formula, system, functional, remark, result
Si at the Σ11 (332)[1-10] symmetric tilt grain boundary of fcc Cu, one impurity atom per 1.20 nm², r²SCAN, not checked against measurements, E(solute at its most stable site on either fracture surface) − E(solute on a substitutional site in bulk Cu) -0.46 eV
Nb at the coincidence interface of Cu(111) with N-terminated TiN(111), "one solute atom per 0.66 nm², matched at 4:3 surface cells, rotated by 30°, TiN strained by -2.4% and -2.4%", r²SCAN, "not checked against measurements; an idealized interface, with no sites tried inside the TiN; may depend strongly on the coverage; the two sides sheared, so it depends on the coverage", "solute free-surface segregation energy, Cu fracture surface vs bulk Cu substitutional site (negative if favourable) -0.03 eV"
Fe solute at the CSL-matched Cu(111)‖Ru(0001) interface, "solute coverage 1 atom per 0.72 nm², 13:12 coincidence cell, 16.1° rotation, Ru strained -2.7% and -2.7%", r²SCAN, "not checked against measurements; an idealized interface, with no sites tried inside the Ru; the conductor would break within itself first", "segregation energy E_seg^surf for the Ru free surface exposed by fracture, measured from a substitutional bulk Cu site (< 0 if bound) 0.03 eV"